First-principles data

crystal & case & functional & remark & result \\
\hline
CHC adlayer on the Si/Ti-terminated C54-TiSi$_{2}$(131) surface (a < b < c) & 1.11 nm² cell & rev-vdW-DF2 & not checked against measurements; the surface itself rearranges; at best metastable in rev-vdW-DF2 & mean formation energy per adsorbate at 10.9 per nm², against CH$_{4}$(g) and H$_{2}$(g) 3.79 eV \\
an adlayer of CN on Mo(111) & 1.2 nm² cell & RPBE//rev-vdW-DF2 & the surface itself rearranges; at best metastable in rev-vdW-DF2; a forced packing, past saturation; lies above a mixture of thinner and denser layers in rev-vdW-DF2 & mean energy of formation per adspecies at a surface density of 16.6 nm⁻², relative to CH$_{4}$(g), NH$_{3}$(g) and H$_{2}$(g) 2.89 eV \\
adlayer of atomic Mo on Mo/Si-terminated tetragonal MoSi2(110) & 1.25 nm² cell & RPBE//rev-vdW-DF2 & not checked against measurements; lies above a mixture of thinner and denser layers in rev-vdW-DF2 & adlayer formation energy per adsorbate at 3.2/nm², with bulk Mo as the reference state 1.19 eV; adlayer formation energy per adsorbate at 5.6/nm², with bulk Mo as the reference state 1.10 eV; adlayer formation energy per adsorbate at 7.2/nm², with bulk Mo as the reference state 0.98 eV; adlayer formation energy per adsorbate at 8.8/nm², with bulk Mo as the reference state 0.96 eV; adlayer formation energy per adsorbate at 11.2/nm², with bulk Mo as the reference state 0.82 eV; adlayer formation energy per adsorbate at 12.8/nm², with bulk Mo as the reference state 0.77 eV \\